Relaxed structures from a DFT study of cyclo[CH(CH3)CH2N(CH3)2SiO] adsorbed on Ni(111)

They can include metastable forms and reference structures, such as a clean host or a free molecule. Learned potentials proposed many of the starting structures, and made any amorphous part.

A slab (C5H12NNi64OSi, net moment 38.2 μB), relaxed in rev-vdW-DF2 with the first 32 atoms held:
84
Lattice="9.8909 0 0 -4.9455 8.5658 0 0 0 25" pbc="T T F"
Ni 0 0 6
Ni 2.473 0 6
Ni 4.946 0 6
Ni 7.418 0 6
Ni -1.236 2.141 6
Ni 1.236 2.141 6
Ni 3.709 2.141 6
Ni 6.182 2.141 6
Ni -2.473 4.283 6
Ni 0 4.283 6
Ni 2.473 4.283 6
Ni 4.946 4.283 6
Ni -3.709 6.424 6
Ni -1.236 6.424 6
Ni 1.236 6.424 6
Ni 3.709 6.424 6
Ni 0 1.428 8.019
Ni 2.473 1.428 8.019
Ni 4.946 1.428 8.019
Ni 7.418 1.428 8.019
Ni -1.236 3.569 8.019
Ni 1.236 3.569 8.019
Ni 3.709 3.569 8.019
Ni 6.182 3.569 8.019
Ni -2.473 5.71 8.019
Ni 0 5.71 8.019
Ni 2.473 5.71 8.019
Ni 4.946 5.71 8.019
Ni -3.709 7.852 8.019
Ni -1.236 7.852 8.019
Ni 1.236 7.852 8.019
Ni 3.709 7.852 8.019
Ni 1.239 0.706 10.037
Ni 3.716 0.708 10.037
Ni 6.183 0.706 10.029
Ni 8.663 0.705 10.028
Ni 7.423 2.849 10.034
Ni 0.006 2.853 10.031
Ni 2.478 2.857 10.03
Ni 4.95 2.853 10.033
Ni -1.231 4.997 10.033
Ni 1.243 5.002 10.035
Ni 3.715 5.002 10.035
Ni 6.186 4.995 10.034
Ni -2.467 7.134 10.037
Ni 0.007 7.136 10.039
Ni 2.477 7.129 10.025
Ni 4.948 7.135 10.037
Ni 0.015 -0.001 12.043
Ni 4.94 0 12.041
Ni 7.424 0.013 12.019
Ni -1.23 2.137 12.03
Ni 1.241 2.136 12.025
Ni 3.715 2.138 12.032
Ni 6.186 2.138 12.031
Ni -2.468 4.275 12.037
Ni -0.004 4.271 12.025
Ni 2.481 4.271 12.015
Ni 4.959 4.271 12.032
Ni -3.696 6.416 12.039
Ni -1.24 6.418 12.043
Ni -2.468 8.563 12.04
Ni 1.198 6.408 12.099
Ni 3.756 6.41 12.093
Si 2.479 7 13.776
H 2.483 3.787 14.357
H 0.904 4.452 14.856
H 4.498 4.925 14.865
O 2.459 8.167 14.984
C 1.95 4.319 15.164
N 2.58 5.637 15.38
C 4.018 5.453 15.702
H 4.509 6.427 15.82
H 2.006 3.72 16.089
H 0.786 6.31 16.209
C 1.862 6.388 16.436
C 2.289 7.853 16.361
H 5.247 0.125 16.452
H 4.119 4.864 16.629
H 6.548 1.263 16.88
H 3.264 7.993 16.867
C 6.209 0.224 16.977
H 2.052 5.943 17.428
H 1.117 8.564 18.045

A slab (C5H12NNi64OSi, net moment 38.2 μB), relaxed in rev-vdW-DF2 with the first 32 atoms held:
84
Lattice="9.8909 0 0 -4.9455 8.5658 0 0 0 25" pbc="T T F"
Ni 0 0 6
Ni 2.473 0 6
Ni 4.946 0 6
Ni 7.418 0 6
Ni -1.236 2.141 6
Ni 1.236 2.141 6
Ni 3.709 2.141 6
Ni 6.182 2.141 6
Ni -2.473 4.283 6
Ni 0 4.283 6
Ni 2.473 4.283 6
Ni 4.946 4.283 6
Ni -3.709 6.424 6
Ni -1.236 6.424 6
Ni 1.236 6.424 6
Ni 3.709 6.424 6
Ni 0 1.428 8.019
Ni 2.473 1.428 8.019
Ni 4.946 1.428 8.019
Ni 7.418 1.428 8.019
Ni -1.236 3.569 8.019
Ni 1.236 3.569 8.019
Ni 3.709 3.569 8.019
Ni 6.182 3.569 8.019
Ni -2.473 5.71 8.019
Ni 0 5.71 8.019
Ni 2.473 5.71 8.019
Ni 4.946 5.71 8.019
Ni -3.709 7.852 8.019
Ni -1.236 7.852 8.019
Ni 1.236 7.852 8.019
Ni 3.709 7.852 8.019
Ni 1.24 0.711 10.031
Ni 3.716 0.717 10.027
Ni 6.193 0.713 10.025
Ni 8.653 0.707 10.035
Ni 7.417 2.847 10.035
Ni 0.001 2.851 10.03
Ni 2.482 2.853 10.036
Ni 4.95 2.85 10.036
Ni -1.231 4.992 10.033
Ni 1.243 4.997 10.038
Ni 3.715 4.994 10.037
Ni 6.186 4.991 10.034
Ni -2.464 7.136 10.034
Ni 0.012 7.136 10.029
Ni 2.477 7.138 10.04
Ni 4.949 7.133 10.033
Ni -1.224 2.143 12.015
Ni 1.244 2.139 12.025
Ni 3.706 2.146 12.041
Ni -2.463 4.289 12.031
Ni 0.006 4.28 12.032
Ni 2.478 4.279 12.04
Ni 4.95 4.288 12.039
Ni -3.699 6.421 12.037
Ni -1.229 6.42 12.031
Ni 1.245 6.411 12.043
Ni 3.723 6.416 12.042
Ni -4.926 8.557 12.026
Ni -2.466 8.563 12.03
Ni -0.008 8.555 12.019
Ni 6.176 2.179 12.09
Ni 2.513 8.532 12.101
Si 6.301 0.781 13.776
H -0.822 2.41 14.353
H 7.07 3.586 14.836
H 9.287 0.718 14.877
O 5.304 0.175 14.985
C 8.874 1.693 15.168
N 7.417 1.576 15.379
C 6.85 2.916 15.68
H 5.76 2.851 15.793
H -0.532 2.056 16.091
H 2.79 8.267 16.24
C 5.644 0.219 16.365
C 7.122 0.593 16.448
H 0.981 6.649 16.507
H 7.303 3.311 16.606
H 5.025 1 16.848
H -0.664 7.205 16.903
C 0.403 7.44 17.008
H 7.402 0.997 17.437
H 0.659 7.453 18.079

A slab (C5H12NNi64OSi, net moment 38.2 μB), relaxed in rev-vdW-DF2 with the first 32 atoms held:
84
Lattice="9.8909 0 0 -4.9455 8.5658 0 0 0 25" pbc="T T F"
Ni 0 0 6
Ni 2.473 0 6
Ni 4.946 0 6
Ni 7.418 0 6
Ni -1.236 2.141 6
Ni 1.236 2.141 6
Ni 3.709 2.141 6
Ni 6.182 2.141 6
Ni -2.473 4.283 6
Ni 0 4.283 6
Ni 2.473 4.283 6
Ni 4.946 4.283 6
Ni -3.709 6.424 6
Ni -1.236 6.424 6
Ni 1.236 6.424 6
Ni 3.709 6.424 6
Ni 0 1.428 8.019
Ni 2.473 1.428 8.019
Ni 4.946 1.428 8.019
Ni 7.418 1.428 8.019
Ni -1.236 3.569 8.019
Ni 1.236 3.569 8.019
Ni 3.709 3.569 8.019
Ni 6.182 3.569 8.019
Ni -2.473 5.71 8.019
Ni 0 5.71 8.019
Ni 2.473 5.71 8.019
Ni 4.946 5.71 8.019
Ni -3.709 7.852 8.019
Ni -1.236 7.852 8.019
Ni 1.236 7.852 8.019
Ni 3.709 7.852 8.019
Ni 1.235 0.706 10.035
Ni 3.71 0.709 10.03
Ni 6.191 0.712 10.036
Ni 8.66 0.708 10.037
Ni 0.004 2.849 10.034
Ni 2.478 2.85 10.033
Ni 4.952 2.856 10.038
Ni 7.424 2.853 10.037
Ni -1.233 4.992 10.033
Ni 1.245 4.995 10.034
Ni 3.721 4.994 10.03
Ni 6.186 4.996 10.039
Ni -2.474 7.131 10.035
Ni 0.004 7.135 10.03
Ni 2.48 7.141 10.028
Ni 4.956 7.137 10.025
Ni 2.485 0.002 12.015
Ni 7.416 0.004 12.041
Ni -1.232 2.146 12.04
Ni 1.246 2.147 12.032
Ni 3.715 2.139 12.033
Ni 6.187 2.138 12.04
Ni -2.458 4.274 12.042
Ni 0.01 4.28 12.037
Ni 2.48 4.278 12.032
Ni 4.954 4.269 12.043
Ni -1.217 6.415 12.025
Ni 1.243 6.421 12.03
Ni 3.701 6.413 12.02
Ni 0.008 8.563 12.025
Ni -0.005 0.037 12.091
Ni -3.67 6.39 12.101
Si 5.066 7.205 13.777
H 2.923 0.211 14.356
H 0.947 1.422 14.848
H -1.837 7.078 14.869
O 4.058 6.617 14.986
C -2.231 8.059 15.167
N -3.689 7.969 15.38
C 0.716 0.753 15.689
H -0.374 0.709 15.804
H -1.737 8.407 16.092
H -3.407 6.083 16.229
C 4.404 6.645 16.365
C -4.001 6.987 16.445
H 4.642 4.503 16.499
H 1.178 1.135 16.615
H 3.009 5.091 16.898
H 3.804 7.437 16.854
C 4.081 5.304 17.002
H -3.709 7.379 17.434
H 4.337 5.308 18.073

A slab (C5H12NNi64OSi, net moment 38.2 μB), relaxed in rev-vdW-DF2 with the first 32 atoms held:
84
Lattice="9.8909 0 0 -4.9455 8.5658 0 0 0 25" pbc="T T F"
Ni 0 0 6
Ni 2.473 0 6
Ni 4.946 0 6
Ni 7.418 0 6
Ni -1.236 2.141 6
Ni 1.236 2.141 6
Ni 3.709 2.141 6
Ni 6.182 2.141 6
Ni -2.473 4.283 6
Ni 0 4.283 6
Ni 2.473 4.283 6
Ni 4.946 4.283 6
Ni -3.709 6.424 6
Ni -1.236 6.424 6
Ni 1.236 6.424 6
Ni 3.709 6.424 6
Ni 0 1.428 8.019
Ni 2.473 1.428 8.019
Ni 4.946 1.428 8.019
Ni 7.418 1.428 8.019
Ni -1.236 3.569 8.019
Ni 1.236 3.569 8.019
Ni 3.709 3.569 8.019
Ni 6.182 3.569 8.019
Ni -2.473 5.71 8.019
Ni 0 5.71 8.019
Ni 2.473 5.71 8.019
Ni 4.946 5.71 8.019
Ni -3.709 7.852 8.019
Ni -1.236 7.852 8.019
Ni 1.236 7.852 8.019
Ni 3.709 7.852 8.019
Ni 1.24 0.711 10.035
Ni 3.716 0.71 10.037
Ni 6.19 0.711 10.04
Ni 8.659 0.705 10.025
Ni 0.009 2.846 10.029
Ni 2.476 2.848 10.037
Ni 4.953 2.849 10.037
Ni 7.42 2.847 10.029
Ni -1.231 4.99 10.034
Ni 1.243 4.995 10.031
Ni 3.715 4.998 10.03
Ni 6.187 4.994 10.032
Ni -2.467 7.137 10.033
Ni 0.006 7.138 10.034
Ni 2.479 7.144 10.036
Ni 4.951 7.142 10.034
Ni 1.253 2.141 12.043
Ni 3.715 2.139 12.039
Ni 6.177 2.142 12.041
Ni -1.229 2.154 12.021
Ni -2.467 4.279 12.031
Ni 0.007 4.279 12.03
Ni 2.478 4.278 12.026
Ni 4.952 4.279 12.032
Ni -3.694 6.412 12.029
Ni -1.231 6.417 12.037
Ni 1.233 6.413 12.027
Ni 3.718 6.413 12.015
Ni -2.458 8.558 12.038
Ni -0.002 8.559 12.043
Ni 2.438 8.55 12.105
Ni -4.897 8.551 12.087
Si 8.674 0.573 13.779
H 3.698 5.927 14.351
H 5.759 7.014 14.771
H 2.158 6.626 14.92
O 8.658 1.739 14.988
C 3.212 6.466 15.183
N 3.883 7.768 15.379
C 5.33 7.548 15.632
H -4.041 8.509 15.732
H 3.294 5.86 16.102
H 2.149 8.46 16.316
C 8.616 1.42 16.373
C 3.237 8.526 16.477
H 5.459 6.951 16.551
H 6.655 2.276 16.654
H -0.256 1.546 16.788
H -1.889 3.4 16.962
C 7.662 2.363 17.086
H 3.483 8.078 17.456
H 7.615 2.133 18.162
